Compound  Symmetry  Theory  Remark  Formation energy [eV/atom]
InGa2P2As  Imm2  PBEsol  -  -0.30
Na2Ca2PAs  P4mm  vdW-DF3-opt1  -  -0.78
Nb4V2CN5  P3m1  rev-vdW-DF2  doubtful: it includes the strain energy of another functional's geometry  -1.19
La4AsPBr4  C2/m  rVV10  -  -1.97
MgMn4Sn  F-43m  PBEsol  -  0.18
AuInSn2  P4/mmm  MS2  -  -0.07
MnCo5  P-62m  r2SCAN  doubtful  0.05
Mg2Zn3CdSe4Te2  P1  r2SCAN  -  -0.92
AlNbO4 (aluminum orthoniobate)  Cmmm  PBEsol  -  -2.83
MgHf2B6  P6/mmm  HSE06  -  -0.74
NiGaSb  R-3m  LDA  doubtful: it includes the strain energy of another functional's geometry  -0.25
ZrNiSi2  P4mm  HSE06  -  -0.56
Ir2Si3  P63/mmc  r2SCAN  -  -0.57
ZnSb2S  R3m  rVV10  -  -0.30
CdZn5S5Se  P3m1  optB86b-vdW  -  -0.82
HfZrTiN3  P3m1  HSE06  doubtful: it includes the strain energy of another functional's geometry  -1.78